DFT results

1. fcc Mo: GGA-PBEsol near-Fermi-level density of states (DOS, window half-width ≈ 0.2 eV) 1.250 states/eV per atom, mean Fermi speed 5.513 10⁵ m/s
2. MnP-type FeAs (space group Pnma), +1.5% biaxial strain in the (100) plane, other dimensions held: GGA-PBE maximum atom-resolved spin moment 1.337 μB [experiment: unstrained FeAs (MnP type, Pnma): ordered moment 0.5 μB (for Fe, double-helical magnetic order)]
3. ordered Sc<sub>2</sub>Se<sub>1.5</sub>Te<sub>1.5</sub> (space group Cm): PBE+D3(BJ) density 5.655 g/cm³, mean nearest-neighbor separation 2.774 Å, unit-cell edge length a 14.06 Å, b-axis lattice constant 3.685 Å, c 9.154 Å, conventional-cell β 98.17 deg
4. Mg2GeO4 (space group P-3m1), -0.5% biaxial strain in the (0001) plane: r²SCAN conduction-band effective mass 0.39 m_0
5. KInSe<sub>2</sub> (space group P-4m2): GGA-PBEsol (remark: doubtful) harmonic mean of the directional hole effective masses 1.591 m_0
6. Zn2SSe (space group P-4m2): HSE06@PBE calculated VBM–CBM gap 2.7 eV
7. TiNbRu<sub>4</sub>Al<sub>2</sub> (space group P4/mmm), +2% equibiaxial strain in (001), other strain components zero: WC near-Fermi-level density of states (DOS, window half-width ≈ 0.2 eV) 0.660 states/eV per atom
8. SbVC<sub>2</sub>, two-dimensional crystal, in-plane strain: -1.2%, biaxial: GGA-PBE (remark: without LO-TO splitting) highest-frequency Γ mode without LO–TO splitting 727 cm⁻¹